Computed values

Zn11Fe2O14 [R3m] / r²SCAN+U / ρ: 5.59 g/cm^3 / energy relative to the most stable decomposition products: 21 meV per atom
La3O4 [P-31m] / DFT-r2SCAN / ρ: 6.29 g/cm^3 / energy relative to the most stable decomposition products: 32 meV per atom / E_coh: 6.78 eV atom⁻¹
Ni2BeAlAs [P3m1] / DFT-r2SCAN / ρ: 6.18 g/cm^3 / energy relative to the most stable decomposition products: 118 meV per atom / E_coh: 4.30 eV atom⁻¹ / DOS at E_F: 0.26 per eV per atom
CuPtSe2 [P3m1] / r²SCAN+rVV10 / ρ: 8.44 g/cm^3 / energy relative to the most stable decomposition products: 269 meV per atom / E_coh: 3.99 eV atom⁻¹ / DOS at E_F: 0.54 per eV per atom
MgBe2H6 [P21/c] / DFT-r2SCAN / ρ: 0.99 g/cm^3 / energy relative to the most stable decomposition products: 12 meV per atom / E_coh: 2.73 eV atom⁻¹
Ga2Te [R-3m] / r²SCAN+rVV10 / ρ: 5.14 g/cm^3 / energy relative to the most stable decomposition products: 102 meV per atom / E_coh: 3.03 eV atom⁻¹
ZrMo2O5 [P1] / DFT-r2SCAN / ρ: 6.35 g/cm^3 / energy relative to the most stable decomposition products: 105 meV per atom / E_coh: 6.38 eV atom⁻¹ / DOS at E_F: 0.13 per eV per atom
NiGe2O5 [P-1] / r²SCAN+U / ρ: 6.16 g/cm^3 / energy relative to the most stable decomposition products: 57 meV per atom